First-principles data

Q: What does r²SCAN+D4 give for (NH4)2Te in No. 225?
A: The E_f is -0.31 eV atom⁻¹.

Task: estimate the r²SCAN, of the electrons alone, at long wavelengths result for CsYCdSe3 in Cmcm.
Answer: birefringence 0.319 and index of refraction (n) 2.255

Q: What does PBEsol give for Mg3Ag12Cd3Al2 in No. 155?
A: The volume is 17.5 Å3/atom.

Task: estimate the r²SCAN, with a core hole result for SrCuBi in No. 194 (element: Cu).
Answer: average Cu 2p3/2 binding energy (core-hole method) 933.56 eV and range of Cu 2p3/2 core-level binding energies across sites 0.00 eV

Task: estimate the r2SCAN result for In4Nb2O7 in No. 164.
Answer: volume 22.0 Å3/atom

Q: What does a calculation of effective masses (r²SCAN on HSE06's structure, without spin-orbit coupling) give for ilmenite-type magnesium metagermanate?
A: The smallest principal effective mass of holes is 2.96 m_e, the largest principal effective mass of holes is 4.94 m_e, the splitting between the top two valence bands at the VBM is 0.13 eV, the smallest vertical gap to the next band up among states near the conduction band edge is 2.94 eV and the minimum energy spacing between the highest and second-highest valence bands near the band edge is 0.01 eV.

Task: estimate the r2SCAN result for barium squarate (BaC4O4) in No. 88.
Answer: E_f -1.23 eV atom⁻¹

Q: What does PBEsol give for Sn2SbTe in No. 123?
A: The E_f is -0.13 eV atom⁻¹.

Task: estimate the r2SCAN result for Nb2Pd in Fmmm.
Answer: volume 16.8 Å3/atom

Task: estimate the r²SCAN+rVV10 result for NaScI3 in No. 182.
Answer: ρ_calc 4.28 g/cm³, energy above the convex hull of competing phases 43 meV atom⁻¹, cohesive energy 3.27 eV atom⁻¹ and N(EF) 0.41 per eV per atom

Task: estimate the HSE06 result for SrSnSe2 in No. 15.
Answer: Eg^HSE06 1.12 eV

Q: What does r²SCAN+D4 give for SbCl in No. 11?
A: The volume is 32.0 Å3/atom.

Q: What does r2SCAN give for irarsite (IrAsS) in No. 198 (temperature: 300)?
A: The four-phonon contribution to the total scattering rate of heat-carrying phonons at 300 K (BTE, r2SCAN) is 2 % and the mean free path above which phonons carry half of the heat at 300 K (Boltzmann transport, r²SCAN) is 205.4 nm.

Q: What does r2SCAN give for TiBeB in P-6m2?
A: The ρ_calc is 3.86 g/cm³, the energy above the convex hull of competing phases is 101 meV atom⁻¹, the cohesive energy is 5.47 eV atom⁻¹ and the N(EF) is 0.35 per eV per atom.

Q: What does r²SCAN, for the best-conducting or the mean polarisation give for RbSrBi2O6 in No. 123?
A: The energy of the lowest-lying plasmon mode for the most conducting or the mean polarization is 1.52 eV.

Task: estimate the r2SCAN result for SrTi2N3 in No. 71.
Answer: E_f -1.66 eV atom⁻¹

Task: estimate the HSE06 result for Cu2HgSiTe4 in P-42m.
Answer: calculated direct band gap 0.59 eV

Task: estimate the PBEsol result for VSiAs in P4/nmm.
Answer: resistivity anisotropy ρ_max/ρ_min 1.13, e-ph-limited resistivity at 300 K, minimised over current direction 25.67 uOhm cm, electrical resistivity of a square nanowire 8 nm wide at 300 K 65.9 uOhm cm, Drude transport lifetime τtr at T = 300 K 44.2 fs, PBEsol plasma energy 2.04 eV and phonon contribution to the electrical resistivity at 77 K (Ziman formula) 2.76 uOhm cm

Q: What does r²SCAN+rVV10 give for Y3Rh7Si2 in No. 166?
A: The E_f is -0.91 eV atom⁻¹.

Q: What does r²SCAN, from the optical spectrum give for Zr6CoAl2 in No. 189?
A: The Drude plasma frequency is 3.61 eV.

Task: estimate the r²SCAN+rVV10 result for Au3ScCl6 in No. 149.
Answer: calculated energy band gap 1.63 eV

Task: estimate the r²SCAN+rVV10, harmonic result for Y2C2HCl in No. 8.
Answer: r2SCAN frequency of the lowest optical mode at Γ (negative values denote imaginary frequencies) 99 1/cm, max. phonon frequency at q = 0 (r2SCAN, without NAC) 1511 1/cm, minimum r2SCAN phonon frequency at cell-doubling zone-boundary points (negative if imaginary) 39 1/cm, frequency of the leading phonon instability in r²SCAN (negative, 0 if no mode is unstable) 0 1/cm, maximum phonon wavenumber at the r2SCAN level 1511 1/cm and r²SCAN mean phonon frequency 422 1/cm

Task: estimate the r²SCAN+rVV10 result for Ba2Cu2I in No. 187.
Answer: volume 31.9 Å3/atom

Q: What does DD-r²SCANH with spin-orbit coupling give for KNa(IO3)2 in No. 146?
A: The calculated energy band gap is 5.39 eV.